Computed values

tetragonal Sc₄GaS₃ (space group #139) / r²SCAN / resistivity at 300 K of a square wire 8 nm wide in r2SCAN 50.4 μΩ cm